Calculated properties

MACE-MPA-0 (machine-learned potential) run on Ca3Al4Zn2 (P-62m) (remark: without LO-TO splitting) finished: highest phonon wavenumber at q = 0 (without LO–TO splitting) = 242 1/cm
r2SCAN run on ordered AgCdI₁.₅Cl₁.₅ (Cm) finished: bulk modulus B = 22 GPa
DD-r2SCANH+SOC run on BeCd₂Te₃ (P3m1), biaxially strained by +2.4% in the (0001) plane finished: calculated direct band gap = 1.974 eV
PBEsol run on ordered BaS₀.₇₅Se₀.₂₅ (Pm3̄m) (remark: without LO-TO splitting) finished: highest phonon wavenumber at q = 0 (without LO–TO splitting) = 160 1/cm
PBEsol run on TaVGa₂ (Amm2), biaxially strained by +1.6% in the (001) plane (remark: without LO-TO splitting) finished: highest phonon wavenumber at q = 0 (without LO–TO splitting) = 301 1/cm
r2SCAN run on ordered Na₁.₅Li₀.₅SrO₂ (Cm), biaxially strained by -1% in the (100) plane finished: cell parameter a = 14.11 Å, lattice parameter b = 3.617 Å, unit-cell edge length c = 6.283 Å, mass per unit volume = 3.639 g/cm^3, mean nearest-neighbour (NN) spacing = 2.240 Å, minimum first-shell distance around O = 1.955 Å
r2SCAN+SOC run on Ti2NbB2 (P4/mbm) finished: cell volume per atom = 12.0 A^3/atom
PET-OMat-S (machine-learned potential) run on Zr3Rh2NiGa3 (P-62m) (remark: without LO-TO splitting) finished: highest phonon wavenumber at q = 0 (without LO–TO splitting) = 224 1/cm